Computed values

α-cristobalite SiO2(101) with 4.9 single silanols per nm², reaction O-SiH2(NEt2)* + H2O2 → O-SiH2(OOH)* + HNEt2 (co-reactant's ligand exchange; following O-H* + SiH2(NEt2)2 → O-SiH2(NEt2)* + HNEt2; the grafted Si is bonded to one O of the surface), 1.63 nm² cell
functional: HSE06-D3(BJ)//r2SCAN+rVV10 with a CCSD(T) cluster correction
remark: not checked against measurements
adsorption energy prior to reaction (negative values indicate binding): -0.63 eV